Computed values

cubic V2WTa (Fm-3m, No. 225)
functional: r²SCAN
density of states within about 0.2 eV of the Fermi energy: 1.239 states/eV per atom
average vF: 4.818 10⁵ m/s

monoclinic Cd3ZnS4 (Cm, No. 8)
functional: PBE
crystallographic density Dx: 4.523 g/cm3
mean NN distance: 2.469 Å
lattice parameter a: 15.17 Å
lattice constant b: 4.087 Å
unit-cell edge length c: 14.22 Å
β (conventional cell): 117.9 deg

monoclinic In3AlN4 (Cm, No. 8), +0.75% biaxial strain in the (001) plane
functional: RPBE
atomic volume: 15.2 A^3/atom

orthorhombic ZnSnCTe (I2_12_12_1, No. 24), -1% biaxial strain in the (001) plane
functional: PET-OMat-S (machine-learned potential)
strain energy per atom: 1.668 meV atom⁻¹
mean in-plane normal stress in the tension-positive convention: -1.205 GPa